Calculated properties

At the r2SCAN level, Zr$_{2}$Pd$_{3}$Au$_{2}$ (space group #12) shows a d$_{NN}$(Zr–Pd) of 2.77 Å and a d$_{NN}$(Au–Au) of 2.84 Å.
According to r2SCAN, V$_{2}$Mo (space group #12) has a d$_{NN}$(V–V) of 2.56 Å and a d$_{NN}$(V–Mo) of 2.59 Å.
According to r2SCAN, La$_{3}$Mg$_{3}$PdAu$_{2}$ (space group #189) has a d$_{NN}$(Mg–Pd) of 2.77 Å, a d$_{NN}$(Mg–Au) of 3.12 Å and a d$_{NN}$(La–Au) of 3.16 Å.
At the r²SCAN+rVV10 level, C$_{7}$H$_{7}$BO$_{3}$ (space group #9) shows a d$_{NN}$(H–O) of 0.98 Å, a d$_{NN}$(C–H) of 1.08 Å, a d$_{NN}$(C–O) of 1.23 Å, a d$_{NN}$(B–O) of 1.36 Å and a d$_{NN}$(C–C) of 1.38 Å.
According to r²SCAN+rVV10, Ru(NH$_{3}$)$_{2}$(NO)Cl$_{3}$ (space group #14) has a d$_{NN}$(N–H) of 1.02 Å, a d$_{NN}$(O–N) of 1.14 Å, a d$_{NN}$(Ru–N) of 1.72 Å, a d$_{NN}$(H–Cl) of 2.24 Å and a d$_{NN}$(Ru–Cl) of 2.36 Å.
According to r2SCAN, YTa$_{3}$O$_{9}$ (space group #1) has a d$_{NN}$(Ta–O) of 1.88 Å and a d$_{NN}$(Y–O) of 2.29 Å.
At the r2SCAN level, La$_{12}$ScSn$_{3}$ (space group #123) shows a d$_{NN}$(La–La) of 3.57 Å, a d$_{NN}$(La–Sn) of 3.57 Å and a d$_{NN}$(La–Sc) of 3.58 Å.
At the r2SCAN level, Ti$_{2}$NbSb$_{2}$ (space group #36) shows a d$_{NN}$(Ti–Sb) of 2.71 Å and a d$_{NN}$(Nb–Sb) of 2.86 Å.